1. GeBiSbTe4, sheet: PBE formation energy -0.13 eV per atom
2. SrAl2ZrO6 [#121]: PBE formation energy -3.01 eV per atom
3. Sc5InN6 [#12]: LDA (remark: doubtful: it includes the strain energy of another functional's geometry) formation energy -1.97 eV per atom
4. Fe2PtNi9 [Cmmm]: PET-OMat-S (machine-learned potential) formation energy -0.07 eV per atom
5. CoNi3 [#166]: PET-OMat-S (machine-learned potential) formation energy 0.00 eV per atom
6. AuAgSn2 [#164]: PBE formation energy -0.10 eV per atom
7. Bi2SbS3 [P3m1]: TPSS (remark: doubtful: it includes the strain energy of another functional's geometry) formation energy -0.26 eV per atom
8. Ga2AsSb [#46]: PBE formation energy -0.22 eV per atom
9. BeY2As2Te [#187]: r²SCAN formation energy -1.08 eV per atom
10. double perovskite ScBa2TaO6 [#225], 100% unlike-species pairs, P4/mmm ordering: SevenNet-0 (machine-learned potential) formation energy -3.24 eV per atom
11. LiBiO3 [R-3]: PBEsol (remark: doubtful: it includes the strain energy of another functional's geometry) formation energy -1.20 eV per atom
12. VN [#186]: PBEsol (remark: doubtful) formation energy -0.97 eV per atom [experimental value: VN (face centred cubic, Fm-3m): formation enthalpy -218 kJ/mol]
13. Cd2Au2O5 [#164]: LDA (remark: doubtful: it includes the strain energy of another functional's geometry) formation energy -0.48 eV per atom
14. ZrS2 [#186]: LDA (remark: doubtful: it includes the strain energy of another functional's geometry) formation energy -1.69 eV per atom [experimental value: ZrS2 (P-3m1): formation enthalpy -135.3 kcal/mol (298 K)]
15. Au2Ga2SSe3 [#156]: MACE-MPA-0 (machine-learned potential) (remark: doubtful: it includes the strain energy of another functional's geometry) formation energy -0.13 eV per atom
16. Ac2ZnPb [#225]: LAK (remark: doubtful: it includes the strain energy of another functional's geometry) formation energy -0.39 eV per atom